rev-vdW-DF2//r2SCAN+rVV10 run on bare TiN(100) surface, reaction WF6 → WF5* + F* at a full inhibitor layer of acetylacetone (enol) (bound by Hacac → C5H7O2* + ½ H2; 3.4 per nm²), 1.78 nm² supercell (remark: not checked against measurements; a product has no bond to the surface, and might desorb; its electronic state is in doubt) finished: adsorbed-product state energy with respect to the isolated reactants = -0.32 eV
RPBE//r2SCAN+rVV10 run on Re(0001) with 3.8 Br/nm² on the terrace, etch step *ReBr2 + *Br → ReBr3(g) (the Re is an adatom, and takes Br from the terrace), 1.05 nm² surface cell (remark: not checked against measurements; other bonds change too) finished: surface reaction energy before product desorption = 0.90 eV
HSE06-D3(BJ)//r2SCAN+rVV10 run on Si(100)(2×1)-H, one H atop each dimer atom, etch step H(g) → H (on the site's own Si), with the surface's Ge-Si parted (the first reaction of H• near the Si-Si dimer bond of (*Ge)(*Si)(*SiH)SiH; Ge in place of one of the site's Si neighbours), 1.18 nm² surface cell (remark: not checked against measurements) finished: energy of reaction, separated reactants to product = -1.04 eV
r2SCAN+rVV10//rev-vdW-DF2 run on NH3* + F* → NH2* + HF* step on the (111) surface of Rh (remark: not checked against measurements; the slab's lower magnetic state isn't used) finished: reaction energy with each species adsorbed separately = 0.51 eV
optB88-vdW//rev-vdW-DF2 run on SiF2(ads) → SiF(ads) + F(ads) on Ti5Si3(0001) with mixed Si/Ti termination (remark: not checked against measurements; the program warned about an electronic state) finished: reaction energy with each species adsorbed separately = -0.61 eV
rev-vdW-DF2//r2SCAN+rVV10 run on W (110), bare, reaction Mo(NtBu)2(NMe2)2 → Mo(NtBu)2(NMe2)* + NMe2* (Mo(NtBu)2(NMe2)2 = bis(tert-butylimido)bis(dimethylamido)molybdenum) at a full inhibitor layer of (dimethylamino)trimethylsilane (bound by SiMe3(NMe2) → SiC5H14N* + ½ H2; 2.0 per nm²), 1.48 nm² supercell (remark: not checked against measurements; a product has no bond to the surface, and might desorb; the inhibitors move aside, over an unknown barrier) finished: adsorbed-product state energy with respect to the isolated reactants = 0.43 eV
optB88-vdW//r2SCAN+rVV10 run on amorphous HfO2 with 6.7 OH per nm², reaction O-H* + HfCp(NMe2)3 → O-Hf(C5H5)(NMe2)2* + HNMe2 (HfCp(NMe2)3 = (cyclopentadienyl)tris(dimethylamido)hafnium) at a full inhibitor layer of butanethiol (bound by BuSH + OH* → C4H9S* + H2O; 3.3 per nm²), less one molecule per cell,, 1.19 nm² cell (remark: not checked against measurements; one patch of a glass that a learned potential made; the separated products may be too high) finished: ΔE, separated reactants → separated products = -1.54 eV
optB88-vdW//rev-vdW-DF2 run on reaction Ni(EtCp)* + H* → Ni* + EtCpH* on Ni(111), EtCpH: 1-ethylcyclopentadiene (remark: this method puts whole depositions too far uphill) finished: reaction energy with each species adsorbed separately = 0.93 eV
r2SCAN+rVV10//rev-vdW-DF2 run on reaction AlCpI* → Al(Cp)* + I* on Al/Co-terminated CoAl(110) (remark: this method puts whole depositions too far uphill; the slab's lower magnetic state isn't used) finished: reaction energy with each species adsorbed separately = -0.25 eV
rev-vdW-DF2 run on Ti(C2H4)I3* → TiI3* + C2H4* on Al-terminated Al3Ti(110) (remark: this method puts whole depositions too far uphill) finished: reaction energy with each species adsorbed separately = 0.24 eV
rev-vdW-DF2 on r2SCAN+rVV10 geometries run on amorphous Si3N4, reaction Si-N + H2S → Si-SH + H-N of one molecule with one Si-N bond, at one 1.82 Å bond picked for a low transition state, with the attacked Si bonded to 4 N, and the leaving N to 3 Si at angles of 90° and 134° to the bond (remark: the same calculation in r2SCAN+rVV10 missed its lab check on reaction energies; a learned potential made the glass; other bonds change too) finished: reaction energy relative to the gas-phase molecule and the pristine glass (negative = exothermic) = 1.35 eV
rev-vdW-DF2 run on SiClN(C(CH3)(NCH3))(CH3)* + Cl* formation from SiCl2N(C(CH3)(NCH3))(CH3)* on (110)-oriented, Ru/Si-terminated RuSi in its CsCl-type phase (remark: not checked against measurements) finished: reaction energy with each species adsorbed separately = 0.26 eV
rev-vdW-DF2//r2SCAN+rVV10 run on Pt(111) with 5.6 Cl/nm² on the terrace, etch step *PtCl3 + *Cl → PtCl4(g) (the Pt is an adatom, and takes Cl from the terrace), 1.07 nm² surface cell (remark: not checked against measurements; its electronic state is in doubt; the open-shell product is less sure) finished: energy of reaction with the products at infinite separation = 3.88 eV, desorption energy of the volatile product = 3.73 eV, E_des (from the most stable adsorbed form found) = 3.91 eV
optB88-vdW//rev-vdW-DF2 run on the reaction Sc(Me-amd)Cp2* + H* → Sc(Me-amd)(Cp)* + CpH* on Al/Sc-terminated Al3Sc(111), Me-amd: N,N'-dimethylacetamidinate (remark: this method puts whole depositions too far uphill) finished: reaction energy with each species adsorbed separately = -0.22 eV
r2SCAN+rVV10//rev-vdW-DF2 run on reaction cyclo[C(CH3)N(CH3)SiN(CH3)]* → SiN(C(CH3)(NCH3))(CH3)* on Ru(10-11) (remark: not checked against measurements) finished: reaction energy with each species adsorbed separately = -0.78 eV
rev-vdW-DF2 on r2SCAN+rVV10 geometries run on Si30B8O72 glass (a borosilicate with cation ratio B:Si = 4:15), reaction B-O + H2O → B-OH + H-O of one molecule with one B-O bond, one site chosen for a low-lying TS, bond length 1.37 Å, attacked B neighbors: 3 O, leaving O neighbors: 1 B + 1 Si, B–O–Si angle: 124° (remark: the same calculation in r2SCAN+rVV10 missed its lab check on reaction energies; the glass is a bond-switching model) finished: reaction energy relative to the gas-phase molecule and the pristine glass (negative = exothermic) = -0.51 eV
rev-vdW-DF2 on r2SCAN+rVV10 geometries run on amorphous InGaZnO4, reaction Zn-O + HF → Zn-F + H-O of one molecule with one Zn-O bond, at one 2 Å bond picked for a low transition state, with the attacked Zn bonded to 4 O, and the leaving O to 1 Ga, 2 Zn and 1 In at angles of 111°, 120° and 122° to the bond (remark: the same calculation in r2SCAN+rVV10 missed its lab check on reaction energies; a learned potential made the glass; other bonds change too; the search is unsure in glasses with a metal; the molecule falls apart with no barrier) finished: reaction energy relative to the gas-phase molecule and the pristine glass (negative = exothermic) = -0.18 eV
optB88-vdW//rev-vdW-DF2 run on CH3CH(C)NC(CH3)O(a) → CH3C(O)N(a) + CH3CHC(a) on the cobalt (0001) surface (remark: not checked against measurements) finished: reaction energy with each species adsorbed separately = -0.33 eV
rev-vdW-DF2//r2SCAN+rVV10 run on Mo(110) with 3.6 Cl/nm² on the terrace, etch step *MoCl4 + *Cl → MoCl5(g) (the Mo is an adatom, and takes Cl from the terrace), 1.12 nm² surface cell (remark: not checked against measurements; a structure isn't fully relaxed; its electronic state is in doubt) finished: reaction energy to the adsorbed product in its most stable configuration found = 1.06 eV
RPBE//rev-vdW-DF2 run on reaction AlH(Cp)* → AlH* + (Cp)* on Al-terminated θ-CuAl2(001) (remark: this method puts whole depositions too far uphill) finished: reaction energy with each species adsorbed separately = 0.15 eV
optB88-vdW//rev-vdW-DF2 run on surface decomposition of HN(CH3)2* to N(CH3)2* + H* on the Al termination of RuAl(100) (remark: not checked against measurements) finished: reaction energy with each species adsorbed separately = -0.22 eV
optB88-vdW//rev-vdW-DF2 run on the reaction MoOCl2* → MoCl2* + O* on Si-terminated hexagonal MoSi2(10-11) (remark: this method puts whole depositions too far uphill; a bond is so stretched that an adsorbate may be little more than its pieces) finished: reaction energy with each species adsorbed separately = 0.33 eV
rev-vdW-DF2 run on reaction RhH(PF3)2* + H* → Rh(PF3)2* + H2* on the Al/Rh-terminated RhAl(110) surface (remark: this method puts whole depositions too far uphill) finished: reaction energy with each species adsorbed separately = 0.23 eV
RPBE//rev-vdW-DF2 run on reaction SiIN(CH3)2* → N(CH3)2* + SiI* on Si/Ti-terminated C54-TiSi2(131) (axes a < b < c) (remark: not checked against measurements; a bond is so stretched that an adsorbate may be little more than its pieces; the surface itself rearranges) finished: reaction energy with each species adsorbed separately = 0.83 eV